Calculated properties

Q: What does PW6B95-D3(BJ)//ωB97X-D3(BJ) give for the gas-phase ligand-exchange reaction (C5H5)Mo(CO)2(C3H5) + SiH2Cl2 → (C5H5)Mo(CO)2H + SiHCl2CH2CHCH2 (remark: not checked against measurements; the saddle lies below the separated products; part of the path wasn't followed, so the barrier may be higher)?
A: The activation enthalpy at 298 K relative to the separated reactants on the singlet surface is 129.5 kJ/mol.